Computed values

According to PBE0-D3(BJ), gaseous MoCl5(OiPr) has a minimum Mo-Cl distance from the central atom to a ligand of 2.287 Å, a largest Mo-Cl separation between central Mo and a ligand Cl of 2.331 Å, a coordination bond length Mo-O, central atom to ligand of 1.789 Å, a partial charge on the central Mo from IAO population analysis of 1.40 e and a central-atom Mo charge from Bader charge analysis of 2.45 e.
At the HSE06 level, Al2O3/Si(001) interface with a nearby oxygen vacancy (Al2O3/Si(001) interface 1 (upper Si face), 4.3 Å into the a-Al2O3, site coordinated by 3 Al) (remark: one site in one model; one charge is only metastable; includes a wider rearrangement of the stack; not converged with the cell's size; an unsure charge correction; a lower structure may be missing; this method missed its lab check) shows a defect level (+2/+1) above EV of silicon of 2.05 eV, a (+2/+1) charge transition level below the CBM of Si of -0.92 eV, a (+2/+1) charge transition level above the a-Al2O3 VBM of 4.58 eV and a thermodynamic transition level (+2/+1), energy below the conduction band minimum of amorphous Al2O3 of 0.86 eV.
At the r²SCAN+rVV10//rev-vdW-DF2 level, SiH3OC(CF3)(CHC(CF3)(O)) adsorbed on Cu(111) (remark: the same calculation in rev-vdW-DF2 missed its lab check on binding energies) shows a free energy of adsorption with harmonic vibrational contributions at 200 °C and 10 Pa of -0.07 eV, a free energy of adsorption with harmonic vibrational contributions at 300 °C and 10 Pa of 0.23 eV and a free energy of adsorption with harmonic vibrational contributions at 400 °C and 10 Pa of 0.52 eV.
According to HSE06//r²SCAN+rVV10, initially bare amorphous HfO2, after replacing 7.5 O per nm² by S (1.20 nm² cell) (remark: a rebuilt layer, which a real surface needn't reach; one patch of a glass that a learned potential made; the slab may be too thin) has an E_vac(modified) − E_vac(unmodified), each relative to the potential deep in the slab of 1.12 eV.
At the HSE06-D3(BJ)//r²SCAN+rVV10 level, the etch step (*Si)2(*SiCl)GeCl → the surface without it + GeCl2(g) (GeCl2 leaving, with its neighbour's Cl; Ge in place of the reacting Si atom) on mono-Cl-terminated Si(100)-(2×1) (one Cl bonded to each dimer atom) (cell area 1.18 nm²) (remark: r2SCAN+rVV10 missed its lab check on barriers; a spin crossing wasn't calculated; for the first to leave a perfect terrace; other bonds change too; the products lie above the transition state; the saddle covers only part of the step) shows an effective barrier including desorption, defined as the largest rise from any state to a later state of 5.26 eV.
At the CCSD(T)//PBE0-D3(BJ) level, the gas-phase reaction AlMeCl2(CO) → AlMeCl2 + CO shows a bond-breaking enthalpy at 298 K of 34.6 kJ mol⁻¹.
At the r²SCAN+rVV10 level, the reaction Si-O + HCl → Si-Cl + H-O of one molecule with one Si-O bond in phosphosilicate glass (PSG) with P:Si = 1:8 (Si32P4O74 model) (one representative site, d(Si–O) = 1.62 Å, ∠Si–O–Si = 141°, attacked Si bound to 4 O, leaving O to 2 Si) (remark: barely checked against measurements; the glass is a bond-switching model; other bonds change too; probably about 0.2 eV too low, to judge by coupled cluster on molecules; the highest of 2 saddles) shows a relative TS energy ΔETS (w.r.t. the gas-phase reactant and guest-free glass) of 1.54 eV and a reaction barrier measured from the molecule's most stable state beside the bond of 1.46 eV.
According to HSE06 on r²SCAN+rVV10 geometries, a proton bound to oxygen at the 180-degree domain wall on (010) in polar orthorhombic (Pca21) HfO2 (locally Pbca wall with tetragonal-mode reversal but no polar-layer shift, moving with O going through the metal plane, one q = +1 defect per 53 Å² of wall, located at (0.25, 0.75, 0.25) in the non-polar parent cell, 3-fold O site) (remark: not checked against measurements) has an Eb of the pristine domain wall (same wall area) of 0.930 eV.
At the PBEsol level, tetragonal (P42/nmc) Hf0.5Zr0.5O2 (clamped to the polar phase's (101) plane at +3% biaxial strain, in its own lowest orientation, one quasi-random Hf16Zr16O64 cell) (remark: the same calculation in r2SCAN+rVV10 missed its lab check; the tetragonal cell is distorted, and is tetragonal only on average) shows a mean static k value at fixed strain of 27.5, a zero-frequency out-of-plane permittivity, strain-clamped, with the fourfold axis roughly 45° from the film normal of 24.7, a smallest eigenvalue of the static εr tensor at zero strain change of 20.0, an intermediate principal value of the clamped static dielectric tensor of 30.1 and a largest principal low-frequency dielectric constant, clamped (fixed strain) of 32.3.
At the r²SCAN with semicore states level, a Ga atom (bonded to 4 O at 1.82 to 1.88 Å) in a-InGaZnO (In:Ga:Zn = 1:4:1) (pristine, quenched model 2) (remark: such values missed their lab check; a learned potential made the glass) shows a ⁷¹Ga quadrupolar coupling constant C_Q of 15.8 MHz.
At the RPBE on r²SCAN geometries level, Mn substituting for Ti at the (001) stacking fault in titanium disilicide (TiSi2) (Fddd) (1/4[110] shift, indexed in the cell with c > a > b) (remark: not checked against measurements; this method finds another magnetic state) shows a ΔE_seg (site adjacent to the fault plane, nearest position, negative = segregation favored) of -0.052 eV and a segregation energy at the lowest-energy site near the fault (negative = bound) of -0.081 eV.
According to r²SCAN+rVV10, the etch step (*O)2Si(OH)2 + H2O(g) → (*O)Si(OH)3 + *OH (H2O breaking the Si-O back bond; once the site has reacted with 1 H2O) on amorphous SiO2 with 4.1 OH per nm² (at the Si that starts bonded to O at 1.62, O at 1.63, O at 1.63 and O at 1.64 Å, whose 1.63 Å bond breaks, 1.45 nm² cell) (remark: one patch of a glass that a learned potential made; one site of one small amorphous model; the surface is metastable, as it has a lower form; charges from the smooth valence density) has a sum of the Bader charges of the atoms from the gas phase at the TS of -0.04 e and a Σq_Bader (gas-derived atoms, products adsorbed) of -0.09 e.
At the r²SCAN on HSE06 geometries level, Si on Ga's site next to a vacancy of Ga in wurtzite GaN (P63mc) (charge +1, spin 3/2, about C1 symmetry, nucleus: Ga with 4 N at 1.93 to 1.94 Å, 1.94 Å from the atom with the most spin) (remark: a state with opposed spins is lower; the ground state is unsure) shows a nuclear quadrupole coupling constant (NQCC) of gallium-69 of 9.81 MHz and a spin density integrated over the atom's Voronoi cell of -0.004 electrons.
According to PBEsol ΔSCF on r²SCAN geometries, an O atom (bonded to 3 Hf at 1.99 to 2.23 Å; 2.2 Å from the defect's centre; 3.8 Å into the monoclinic HfO2(010) from the electrode's outer plane) at an O vacancy (1.6 Å into the monoclinic HfO2(010) from the electrode's outer plane) in a stack of O-enriched TiN(001)/monoclinic HfO2(010)/TiN(001) heterostructure (O excess of 7.5 nm⁻²) (remark: atoms' shifts narrowly missed their lab check; one small model of the interface; a lower structure may be missing) has an O 1s core-level shift (CLS) referenced to the same atom in the defect-free cell of 0.43 eV, an O 1s initial-state shift referenced to the same atom without the defect of 0.49 eV and a final-state contribution to the O 1s core-level shift relative to the same atom without the defect of -0.06 eV.
According to HSE06, hydrogen interstitial close to the amorphous HfO2/amorphous InGa3Zn2O8 interface (host a-HfO2, depth from interface 2: 6.0 Å, bonded neighbors: 1 O at q = +1, 2 Hf at q = -1) (remark: one site in one model) has a total spin moment in charge state -1 of 0.00 μ_B, a H–Hf bond length, the shortest bond of the H atom, in charge state -1 of 1.94 Å and a Q(H) from IAO analysis, charge state -1 of -0.28 e.
According to detailed balance with unit sticking on rev-vdW-DF2, Ni(iPr-amd)2 adsorbed on Si-terminated NiSi2(111) (iPr-amd: N,N'-diisopropylacetamidinate) (remark: this method missed its lab check on binding energies) has a desorption rate constant at 200 °C, log10(k/s⁻¹) of -11.0, a desorption rate constant at 300 °C, log10(k/s⁻¹) of -5.3 and a desorption rate constant at 400 °C, log10(k/s⁻¹) of -1.4.
According to HSE06-D3(BJ)//r²SCAN+rVV10, a neutral P atom on As's site in clean (001) surface of GaAs in the c(4×4)α reconstruction (surface supercell of 1.28 nm²) (remark: r2SCAN+rVV10 missed its lab check) has a segregation energy from the eighth atomic layer to the top atomic layer (negative if favourable) of 0.30 eV, a segregation energy from the eighth atomic layer to the second atomic layer (a fourfold site) (negative if favourable) of 0.03 eV, a segregation energy from the eighth atomic layer to the second atomic layer (a fourfold site next to two anions) (negative if favourable) of 0.10 eV, a segregation energy from the eighth atomic layer to the second atomic layer (a threefold site) (negative if favourable) of 0.21 eV, a segregation energy from the eighth atomic layer to the second atomic layer (a threefold site next to one anion) (negative if favourable) of 0.22 eV and a segregation energy from the eighth atomic layer to the fourth atomic layer (negative if favourable) of -0.06 eV.
According to CCSD(T)//PBE0-D3(BJ), the gas-phase reaction HfCl3(SMe) → HfCl3 + SMe (remark: not checked against measurements) has a bond-breaking enthalpy at 298 K of 371.2 kJ mol⁻¹.
According to B2GP-PLYP-D3(BJ)//ωB97X-D3(BJ), cleavage of the InH–OH bond in gas-phase InH(OH) (remark: not checked against measurements) has a bond dissociation energy D_0 of 2.40 eV.
According to rev-vdW-DF2 on r²SCAN+rVV10 geometries, one He atom in amorphous SiOCN (hydrogen content 11 at.%, cell composition Si40O40N18C10H14) (remark: not checked against measurements; the glass is a bond-switching model) has an activation energy for permeation, from the gas phase to the top of the easiest path through the glass (median of 5 cells) of 0.26 eV and a 5-cell median of the bottleneck energy on the easiest diffusion path through the glass, relative to the most stable site of 0.32 eV.
At the LAK on r²SCAN geometries level, a Ga atom (bonded to 4 O; 3.99 Å from the defect) at an O vacancy holding two H (charge +2; as one H on metal and a hydroxyl; the missing O was bonded to 1 Ga and 2 Zn; nearest metals Ga at 1.8 Å, Zn at 2.5 Å, Zn at 2.8 Å, In at 3.1 Å and Ga at 3.7 Å) in InGaZnO4 in a low-density amorphous state at 4.75 g/cm³ (remark: such values missed their lab check; a learned potential made the glass) shows a ⁷¹Ga quadrupolar coupling constant C_Q of 12.5 MHz.
At the HSE06 (relaxed in HSE06) level, N_O in a-Ga2O3 (on a threefold O site with Ga neighbors at 1.86, 1.86 and 1.91 Å in the pristine host, Fermi energy at the conduction band edge, with respect to ½N2 and ½O2) (remark: a learned potential made the glass; not checked against measurements, and a related check on crystals missed; one site in one model; includes a lasting rearrangement of the glass) shows an E_f (q = +1) of 5.53 eV.
According to RPBE//rev-vdW-DF2, the reaction AlH2(iPr-amd)* → AlH2* + iPr-amd* on Al-terminated θ-CuAl2(001) (iPr-amd: N,N'-diisopropylacetamidinate) (remark: this method puts whole depositions too far uphill) has a surface reaction energy ΔE, each adsorbate in its own cell of -0.46 eV.
At the DD-r²SCAN level, Sn on Ge's site in diamond-cubic Ge (Fd-3m) (in its lowest form at each charge) shows a relaxation volume in charge state 0 of 10.9 Å³, a rate of change of formation energy with (001) in-plane biaxial tensile strain at charge 0 of -65 meV/% and a dE_f/dε (uniaxial stress ∥ [110], tensile ε > 0, q = 0) of -32 meV/%.